DFT results

We ran r2SCAN with spin–orbit coupling on electrons in Sn2Nb2O7 (C2/m) and found that its Seebeck coefficient at room temperature and a carrier concentration of 1e+18 cm⁻³ is -622 μV/K, its Seebeck coefficient at room temperature and a carrier concentration of 1e+19 cm⁻³ is -425 μV/K, its Seebeck coefficient at room temperature and a carrier concentration of 1e+20 cm⁻³ is -239 μV/K and its Seebeck coefficient at room temperature and a carrier concentration of 1e+21 cm⁻³ is -104 μV/K.